First-principles data

| formula | space group | system | functional | remark | specific surface energy [J/m²] |
|---|---|---|---|---|---|
| cubic intermetallic Li2AgSn (111) surface | F-43m | - | r2SCAN | - | 0.62 |
| tetragonal Cu2InBSe4 (102) surface | I-42m | - | r2SCAN | - | 0.33 |
| triclinic lithium nickel titanium oxide (Li4Ni3Ti5O16) | P1 | (1-10) face | r²SCAN+U+rVV10 | - | 1.13 |
| Ca3Zn2Sn3 | Cmcm | (010) surface | r2SCAN | - | 0.52 |
| orthorhombic calcium magnesium silicide (101) surface | Pnma | - | PBEsol | - | 0.92 |
| half-Heusler LiMgSb (111) surface | - | - | r²SCAN+rVV10 | may be polar | 0.65 |
| monoclinic Cs3BAs2 (11-1) surface | C2/c | - | r2SCAN | - | 0.17 |
| double perovskite Ba2ScTaO6 (211) surface | Fm-3m | - | r2SCAN | - | 1.46 |